With r²SCAN+rVV10, we obtain for a freestanding HfO2 membrane with (111) faces and 6 cation layers, derived from the monoclinic P21/c polymorph (clean surfaces, 1 substitutional Ti for Hf in a 49 Å² lateral cell, dopants at the film centre) (remark: not checked against measurements) a ΔE_sol (host + rutile TiO2 → doped host + monoclinic HfO2) of 0.289 eV per Ti and a magnitude of the doping-induced change in the vacuum-level step of 0.20 eV.